Calculated properties

Calculations on SmPtSn (P-62m) with r2SCAN meta-GGA yield an elastic constant (C11) of 189 GPa, an elastic constant (C12) of 69.5 GPa, an elastic constant (C13) of 86.9 GPa, an elastic constant (C33) of 167 GPa and an elastic constant (C44) of 62.4 GPa.

With r2SCAN meta-GGA, we obtain for K2MnCr2S6 (C2/m) an elastic constant (C46) of 9.0 GPa.

Calculations on In7AlAs8 (F-43m) with r2SCAN+rVV10 yield an elastic constant (C11) of 87.9 GPa, an elastic constant (C12) of 49.1 GPa and an elastic constant (C44) of 40.3 GPa.

Calculations on Ag2CdSnSeS3 (Cm) with r2SCAN+rVV10 yield an elastic constant (C46) of 0.1 GPa.

Calculations on NiV5(PO4)6 (P1) with r2SCAN+U yield an elastic constant (C44) of 56.8 GPa, an elastic constant (C55) of 50.8 GPa, an elastic constant (C66) of 48.5 GPa, an elastic constant (C14) of 10.4 GPa, an elastic constant (C15) of -13.2 GPa and an elastic constant (C16) of -3.3 GPa.

With r2SCAN meta-GGA, we obtain for FeMo2Se4 (P-1) an elastic constant (C44) of 19.4 GPa, an elastic constant (C55) of 21.1 GPa, an elastic constant (C66) of 21.4 GPa, an elastic constant (C14) of 1.9 GPa, an elastic constant (C15) of 4.2 GPa and an elastic constant (C16) of -1.8 GPa.

Calculations on AlB2-type uranium diboride with r2SCAN meta-GGA yield an elastic constant (C11) of 451 GPa, an elastic constant (C12) of 43.2 GPa, an elastic constant (C13) of 98.8 GPa, an elastic constant (C33) of 464 GPa and an elastic constant (C44) of 251 GPa.

With r2SCAN+rVV10, we obtain for C12H12N2S2 (P21) an elastic constant (C11) of 20.2 GPa, an elastic constant (C12) of 5.5 GPa, an elastic constant (C13) of 14.0 GPa, an elastic constant (C22) of 15.3 GPa, an elastic constant (C23) of 8.6 GPa and an elastic constant (C33) of 22.2 GPa.